Within PBE+D3(BJ), Ga3InTeSe3 (P3m1) (remark: doubtful) is found to have an elastic stiffness c44 of 10.08 GPa and an isotropic Poisson ratio (VRH) of 0.292.

Al2Ga2Sb3As (Cm) was studied in SevenNet-0 (machine-learned potential), where its lowest zone-centre optic mode frequency (negative when imaginary) equals 52.58 cm⁻¹.

Cu7GeSi (P3m1) was studied in DFT-PBEsol, where its near-Fermi-level density of states (DOS, window half-width ≈ 0.2 eV) equals 0.250 states/eV per atom.

Within DFT-PBE, a two-dimensional structure of FeMnBr4 is found to have a work function Φ of 5.27 eV.

SiGe (Pmma) (+3.6% shear strain between [010] and [100]) was studied in DFT-PBE, where its mean nearest-neighbour distance equals 2.406 angstrom, its distance from germanium to the closest atom in its first coordination shell equals 2.426 angstrom and its largest Ge–ligand distance in the first coordination shell equals 2.468 angstrom.

A sheet of Bi2SSeTe was studied in HSE06@PBE, where its calculated band gap equals 1.74 eV.

Within DFT-r2SCAN, sodium disilicate (Ccc2) (+1% biaxial strain in the (001) plane) is found to have a largest O–ligand distance in the first coordination shell of 1.648 angstrom and an εzz (z normal to the (001) plane) of -0.623 %.

In3Sc2YN6 (C2/m) was studied in DFT-PBEsol (remark: doubtful), where its direction-averaged hole mass mh (harmonic mean) equals 0.657 mₑ.